First-principles data

| compound | space group | system | functional | result | measured |
|---|---|---|---|---|---|
| Y₃Co₂B₂N₃ | I4/mmm, tetragonal | - | r2SCAN | volume per atom 11.9 A^3/atom | - |
| TiTaOs₄AlSi | P4/mmm, tetragonal | - | HSE06 | volume per atom 14.1 A^3/atom | - |
| SrZnGaSi₅As₂ | P3̄m1, trigonal | - | HSE06 | theoretical band gap 0.97 eV | - |
| Bi3Re3O11 | Pn-3 | - | r2SCAN | calculated density 10.95 g/cm3; E_compound − E_competing phases 20 meV atom⁻¹; cohesive energy of the solid 5.09 eV/atom; DOS at the Fermi level 0.08 per eV per atom | - |
| BaCa3Se4 | R-3m | - | r2SCAN+rVV10 | volume per atom 28.2 A^3/atom | - |
| TiSe₃ (titanium triselenide) | P2₁/m, monoclinic | - | r2SCAN+rVV10 | E_form -0.97 eV/atom | - |
| Be2TeSe | Pna21 | - | HSE06 | theoretical band gap 3.44 eV | - |
| LaMg₂VN₄ | P3₁21, trigonal | - | DD-RSH-CAM with spin-orbit coupling | theoretical band gap 4.07 eV | - |
| BaNb₂Te₄ | Pbcm, orthorhombic | temperature: 600, bands: hse06, carriers: holes, doping: 19 | perturbation theory (r2SCAN) | ε∞ (AMSET input) 13.7 | - |
| Fe₂O₃ (ferric oxide) | C2/m, monoclinic | - | r2SCAN+U | E_form -1.66 eV/atom | Fe2O3 (α, R-3c): formation enthalpy -824.2 kJ/mol (298 K) |
| B₂SeS | P2₁3, cubic | - | HSE06 | volume per atom 12.3 A^3/atom | - |
| MAX-phase Zr₂GaC | - | - | r2SCAN, from the Fermi surface | mean plasma energy ħω_p 3.93 eV | - |
| Lu₂PtC | Cmcm, orthorhombic | - | r2SCAN+rVV10 | rigidity modulus 50 GPa; Young's modulus (Y) 133 GPa | - |
| rock-salt zirconium carbide | Fm3̄m, cubic | - | r2SCAN | rms group velocity of electrons at the Fermi energy 6.52 10⁵ m/s; ωp,a 3.30 eV; plasma frequency along the b axis 3.30 eV; unscreened plasma frequency along c 3.30 eV | - |
| Ni4Nb2O9 | P3c1 | - | r2SCAN+U | rigidity modulus 79 GPa; Young's modulus (Y) 208 GPa | - |
| LiDy₄MgHfTaO₁₂ | P1̄, triclinic | - | r2SCAN+rVV10 | calculated density 8.69 g/cm3; E_compound − E_competing phases 27 meV atom⁻¹ | - |